crystal; space group; system; method; result; measured
monoclinic Fe2Pd2Ni3; C2/m; (001)-plane biaxial strain: +0.8%; DFT-PBEsol; "cell parameter a 8.259 Å; unit-cell parameter b 3.625 Å; cell length c 5.701 Å; mass per unit volume 9.832 g/cc; mean nearest-neighbour (NN) spacing 2.507 Å; minimum distance from Fe to its nearest neighbors 2.490 Å"; -
trigonal Mn2Fe3Tl4; P-3m1; at 12 GPa; DFT-r2SCAN; "cell parameter a 4.426 Å; cell length c 8.536 Å; mass per unit volume 12.55 g/cc; mean nearest-neighbour (NN) spacing 2.659 Å; average Tl-site bond length (14 nearest neighbors) 2.944 Å"; -
trigonal SiBi4Te7; P-3m1; (0001)-plane biaxial strain: +0.75%; r2SCAN+rVV10; "cell parameter a 4.373 Å; cell length c 24.25 Å; mass per unit volume 7.266 g/cc; mean nearest-neighbour (NN) spacing 3.055 Å; minimum distance from Bi to its nearest neighbors 3.061 Å; maximum distance from Bi to its first-shell neighbors 3.277 Å"; -
Fe3Co2Al3; R3m; at 3 GPa; DFT-PBEsol; "cell parameter a 3.954 Å; cell length c 19.44 Å; mass per unit volume 6.933 g/cc; mean nearest-neighbour (NN) spacing 2.399 Å; minimum distance from Al to its nearest neighbors 2.389 Å; maximum distance from Al to its first-shell neighbors 2.804 Å"; -
monoclinic Cr3W6Mo2; C2/m; -; DFT-r2SCAN; "cell parameter a 27.75 Å; unit-cell parameter b 4.355 Å; cell length c 2.695 Å; mass per unit volume 14.82 g/cc; mean nearest-neighbour (NN) spacing 2.647 Å; conventional-cell β 93.78 deg"; -
CaGe4O9; C2; +0.5% biaxial strain in the (010) plane; DFT-r2SCAN; "cell parameter a 7.254 Å; unit-cell parameter b 11.07 Å; cell length c 4.751 Å; mass per unit volume 4.602 g/cc; mean nearest-neighbour (NN) spacing 1.809 Å; minimum distance from O to its nearest neighbors 1.746 Å"; unstrained CaGe4O9 (hexagonal): density 4.61 g/cm³
LaCuO3; R-3c; -1% biaxial strain in the (0001) plane; DFT-r2SCAN; "cell parameter a 5.438 Å; cell length c 13.29 Å; mass per unit volume 7.333 g/cc; mean nearest-neighbour (NN) spacing 2.044 Å; minimum distance from La to its nearest neighbors 2.472 Å; maximum distance from La to its first-shell neighbors 2.725 Å"; unstrained LaCuO3 (trigonal, R-3c): a = 5.499, c = 13.217 Å
tetragonal GeBi2S4; I-4m2; -; DFT-r2SCAN; "cell parameter a 5.591 Å; cell length c 11.02 Å; mass per unit volume 5.964 g/cc; mean nearest-neighbour (NN) spacing 2.749 Å"; -